Computed values

## amorphous Al2O3 with 7.2 OH per nm², GaCl3 adsorbed on a full inhibitor layer of (dimethylamino)trimethylsilane (bound by SiMe3(NMe2) + H* → SiC3H9* + C2H7N; 2.7 per nm²), less one molecule per cell,, 1.11 nm² cell
transition-state theory on rev-vdW-DF2//r²SCAN+rVV10 results
remark: not checked against measurements; one patch of a glass that a learned potential made; the slab has a lower form; with estimated vibrations
Arrhenius activation energy of molecular desorption (250 °C): 1.80 eV
log10 of the rate constant of molecular desorption in s⁻¹ (150 °C): -3.0
log10 of the rate constant of molecular desorption in s⁻¹ (250 °C): 1.1
log10 of the rate constant of molecular desorption in s⁻¹ (350 °C): 3.9

## Ag (fcc) sigma-9 (221)[1-10] symmetric tilt boundary containing Ga, one solute atom per 0.76 nm²
RPBE results
remark: only its sign in r2SCAN was checked against measurements
Rice-Wang change in the work of separation per solute atom (negative if embrittling) (solute at its most stable site on either fracture surface): 0.09 eV

## M-phase (P21/c) ZrO2 (-101) film with 8 layers of metal ions and vacuum on both sides, with 3 HF taken up on each face per 35 Å² cell
r²SCAN+rVV10 results
remark: not checked against measurements
spacing between cation layers 1 and 2 (counted from the surface, mean of both faces): 2.029 Å
spacing between cation layers 2 and 3 (counted from the surface, mean of both faces): 2.011 Å
spacing between cation layers 3 and 4 (counted from the surface, mean of both faces): 1.993 Å
spacing between cation layers 4 and 5 (counted from the surface, mean of both faces): 2.002 Å

## amorphous In-Ga-Zn oxide (In:Ga:Zn = 1:1:2), In atom (bonded to 5 O; to 6 O without the defect; 3.36 Å from the defect) at interstitial H (charge -1; as H on metal; nearest metals Zn at 1.7 Å, Zn at 1.7 Å, Ga at 2.5 Å, Zn at 3.0 Å and Ga at 3.2 Å)
HSE06 on r²SCAN geometries results
remark: such values missed their lab check, which had only other elements; a learned potential made the glass; usually not the lowest form at this charge
quadrupole coupling C_Q of ¹¹⁵In: 180 MHz

## Si dangling bond (three C back bonds) near the interface of SiO2 with the polar faces of 4H-SiC, 0.8 Å into the 4H-SiC from interface 1, the Si face, (0001), of 4H-SiC against SiO2, total charge 0, reaction: Si• + NH3 → Si-NH2 + H
r²SCAN+rVV10 + transition-state theory with a kT/h prefactor results
remark: one path at one site in one model; an end point may not be fully relaxed; more than one step, with one saddle converged; not checked against measurements
log10 of the zero-point-corrected reverse rate per second (at 125 °C): 7.8
log10 of the zero-point-corrected reverse rate per second (at 400 °C): 10.1

## wurtzite AlN with Be on 25% of the cation sites and Hf on 25% of the cation sites, stress-free, one quasi-random Al24Be12Hf12N48 cell, single domain
r²SCAN+rVV10 results
clamped-ion piezoelectric constant e33: -0.44 C/m²
internal-strain part of the piezoelectric constant e33: 3.27 C/m²
clamped-ion elastic constant C33: 421 GPa

## anatase TiO2(101) without adsorbates, etch step *TiCl3 + HCl(g) → *TiCl3-Cl + H (on 1 O) (HCl splitting its H-Cl bond; once the site has reacted with 3 HCl), 1.16 nm² cell
HSE06-D3(BJ)//r²SCAN+rVV10 results
remark: not checked against measurements; other bonds change too
energy of the same dissociation (from the separated reactants to its lowest product found, which may be bonded otherwise than in the equation): -0.96 eV

## the gas-phase oxidative addition Ni(PF3)3 + SiH4 → NiH(SiH3)(PF3)3
transition-state theory with Eckart tunneling on ωB97M-V//ωB97X-D3(BJ) results
remark: this method missed its lab check on rates; part of the path wasn't followed, so the barrier may be higher; needs a change of spin, so may be far slower; may be far slower at low pressure; a path in another spin may be far faster
log10 of the reaction probability per collision (100 °C, triplet path, high-pressure limit): -28.9
log10 of the reaction probability per collision (200 °C, triplet path, high-pressure limit): -23.4
log10 of the reaction probability per collision (300 °C, triplet path, high-pressure limit): -19.9
log10 of the reaction probability per collision (400 °C, triplet path, high-pressure limit): -17.3

## amorphous In-Ga-Zn oxide (In:Ga:Zn = 3:1:1), Zn atom (bonded to 4 O; 2.52 Å from the defect) at interstitial H (charge -1; as a hydroxyl; nearest metals Zn at 2.3 Å, Zn at 2.5 Å, In at 2.5 Å, In at 2.8 Å and Ga at 3.0 Å)
r2SCAN meta-GGA results
remark: such values missed their lab check; a learned potential made the glass; metals trap two of the electrons, and in HSE06 such forms are almost never as stable as charge +1; includes a lasting rearrangement of the glass
quadrupole coupling C_Q of ⁶⁷Zn: 29.0 MHz
field-gradient asymmetry η: 0.47

## amorphous In-Ga-Zn oxide (In:Ga:Zn = 1:3:6), O atom (neighbours Zn at 1.93 Å (which has 4 O), In at 2.14 Å (6 O), In at 2.15 Å (5 O); 5.01 Å from the defect) at an O vacancy holding two H (charge +1; as two H on metals; the missing O was bonded to 4 Zn; nearest metals Zn at 1.8 Å, Zn at 2.1 Å, Zn at 2.5 Å, Zn at 2.8 Å and Ga at 3.4 Å)
LAK on r²SCAN geometries results
remark: a learned potential made the glass; the structure isn't a minimum in HSE06; this form is never the stable one in HSE06
net s spin on the atom (in its PAW sphere): 0.003 electrons
net p spin on the atom (in its PAW sphere): 0.145 electrons

## adlayer of N(CH3)3 on Al-terminated D023-ZrAl3(110), 1.47 nm² cell
rev-vdW-DF2 results
work function (2.7 per nm²): 2.17 eV
mean Bader charge per adsorbate (2.7 per nm²): -0.16 e

## baddeleyite-type hafnium dioxide, Mo_Hf defect, net spin 0 μB at charge +2 and 1 μB at charge +1
r2SCAN meta-GGA results
remark: from an extrapolated curve; such barriers missed their lab check, and real ones can be far lower
classical capture barrier from the configuration-coordinate curves (electron capture at charge +2): 1.42 eV

## clean RuAl(110) slab, C atom (in C4F3; bonded to 2 F and C) of reacted hexafluorobutadiene (split into 3 × F (on Al and Ru) and C4F3 (on Al and Ru)), coverage 1.00 per nm²
PBEsol ΔSCF on r²SCAN+rVV10 geometries results
remark: not checked against measurements; other products may be lower
core-level C 1s binding-energy shift (relative to C bonded to 2 F and C in gaseous C4F6, after adding the adsorbate-free surface's work function): -3.12 eV

## gaseous CHFClBr, name: bromochlorofluoromethane
r²SCAN-D4//ωB97X-D3(BJ) results
adiabatic ionization energy: 10.47 eV

## aqueous conversion of [Co(C3H2O4)(H2O)4]⁺ (octahedral, singlet, ligand bound by 2 carboxyl O) to [Co(C3H3O4)(OH)(H2O)4]⁺ (octahedral, quintet, ligand bound by 1 carboxyl O, protonated at carboxyl O), balanced by liquid water; ligand, in any protonation state: malonate
PBE0-D3(BJ)/SMD//B3LYP-D4 with no outer waters results
remark: not checked against measurements
standard Gibbs energy change at 25 °C: 14.2 kJ/mol

## fourth transition state in the aqueous cleavage of the Si-N bond of Si(OH)3-NH2 (a cluster model of silicon nitride) by F⁻, 2 further explicit waters, etchant at 1 mol/L, associative path; at this point: Si-N breaks
B3LYP-D4/C-PCM results
Si-N distance (bond to the leaving group): 2.383 Å
magnitude of the imaginary frequency: 187 cm-1

## SiH4 on the Si(100)-(2×1):Cl surface, one Cl on every dimer atom, coverage 0.85 per nm², intact
RPA+rSE@PBEsol//r²SCAN+rVV10 results
remark: not checked against measurements
adsorption energy (negative if bound): -0.14 eV

## triplatinum tetroxide (Pt3O4) (space group Pm-3n, No. 223)
r²SCAN+rVV10//rev-vdW-DF2 results
remark: not checked against measurements; open d shells are described poorly without a U
formation energy: -0.58 eV per atom
observed: Pt3O4 (phase not stated): formation enthalpy -39 kcal/mol (298 K)

## gaseous Pt(CH2CHCH2)2
PBE0-D3(BJ) results
dipole moment: 0.32 D
HOMO energy: -6.07 eV
calculated HOMO-LUMO gap: 5.79 eV
zero-point energy: 373.3 kJ/mol
standard entropy at 298 K: 364 J/(mol K)

## InGaZnO4 (space group P2/m), Al on Ga's site next to Zn on Ga's site, Ga and Zn ordered in rows, charge 0, spin 1/2, about Cs symmetry, nucleus: In with 6 O at 2.15 to 2.23 Å, 4.42 Å from the atom with the most spin, mean of 2 alike
PBEsol on HSE06 geometries results
remark: the sign means little, as η is near 1
quadrupole coupling eQVzz/h of ¹¹⁵In: 146 MHz

## SiH2(OH)-Ge(SiH3)3 + H2O2 reaction in water (Si–Ge bond oxidation, cluster model of SiGe), 3 further explicit waters, etchant at 1 mol/L, multistep oxidation
ωB97M-V/SMD//B3LYP-D4 results
remark: this method missed its lab check; the change with temperature is unreliable; ωB97M-V's barriers for Ge and SiGe are far above those from measured etch rates
Gibbs energy barrier at 80 °C (largest rise from the reactants or any minimum reached first): 104.3 kJ/mol
log10 of the Eyring rate per bond in s⁻¹ (80 °C, 1 mol/L of etchant): -2.6

## fcc Rh Σ5 (310)[001] symmetric tilt grain boundary with C segregant, 1.09 solute atoms per nm²
GGA-PBEsol results
remark: the same calculation in r2SCAN missed its lab check
segregation energy from its most stable site in bulk Rh (negative if bound) (most stable site): -0.82 eV

## In-Ga-Zn oxide (amorphous, 2:1:3 metal atomic ratio), In atom (with a share of the trapped electrons; neighbours O at 2.12, 2.12, 2.17 and 2.21 Å; nearest metal Ga at 2.83 Å; 1.94 Å from the defect) at an O vacancy (charge 0; the missing O was bonded to 1 In, 2 Ga and 1 Zn; nearest metals Ga at 1.5 Å, In at 1.9 Å, Zn at 2.0 Å, Ga at 2.4 Å and In at 3.2 Å)
HSE06 ΔSCF on r²SCAN geometries results
remark: not checked against measurements; a learned potential made the glass
core-level In 3d binding-energy shift (relative to its element's mean in the defect-free film): -0.40 eV

## CF3CO* dissociation to CF2CO* + F* at the (211) surface of iridium
harmonic transition-state theory on r²SCAN+rVV10//rev-vdW-DF2 results
remark: the same calculation in rev-vdW-DF2 missed its lab check on barriers
log10 of the forward rate constant in s⁻¹ (200 °C): 0.5
log10 of the forward rate constant in s⁻¹ (300 °C): 2.8
log10 of the forward rate constant in s⁻¹ (400 °C): 4.3
log10 of the backward rate constant in s⁻¹ (300 °C, per site at unit coverages): -0.6